Simulation summary

formula & symmetry & case & theory & remark & lattice thermal conductivity κ_L [W/(m K)] & lattice thermal conductivity without isotope scattering [W/(m K)] & κ_ph with boundary scattering for 100 nm grains [W/(m K)] & lattice component of thermal diffusivity [mm²/s] & C_V/V [MJ/(m³ K)] & anharmonic phonon linewidth as a percentage of phonon frequency (weighted by heat capacity) & observed \\
\hline
Bi4SnSe7 & P-3m1 & at 300 K & r²SCAN+rVV10 & - & 1.3 & 1.3 & 1.0 & 0.95 & 1.41 & 4.7 & - \\
Mo2C & P-31m & at 600 K & r2SCAN & metallic, and in good metals electrons carry most of the heat; by r2SCAN, their part is 15 W/(m K) at 300 K; the lattice part leaves out scattering by electrons, so may be too high & 8.7 & 11 & 6.5 & 2.8 & 3.11 & 0.52 & - \\
PtS & P42/m & at 600 K & r2SCAN & - & 13 & 14 & 7.4 & 5.8 & 2.32 & 0.41 & - \\
27R-SiC & #160 & T = 300 K & r2SCAN & - & 370 & 410 & 87 & 170 & 2.14 & 0.13 & SiC (hexagonal (4H/6H)): thermal conductivity 500 W/(m K) \\
Al2S3 & #167 & T = 600 K & r2SCAN & - & 5.2 & 5.2 & 4.3 & 2.2 & 2.31 & 2.7 & - \\
Hf3O3N2 & Cmcm & at 300 K & r2SCAN & - & 16 & 16 & 7.8 & 7.0 & 2.24 & 1.4 & - \\
ordered Hf0.875Zr0.125O2 & #2 & T = 300 K & r2SCAN & - & 9.4 & 9.4 & 6.1 & 3.5 & 2.71 & 1.4 & - \\
MgIn2GeN4 & I-42m & at 600 K & r2SCAN & - & 26 & 27 & 12 & 9.4 & 2.79 & 0.97 & - \\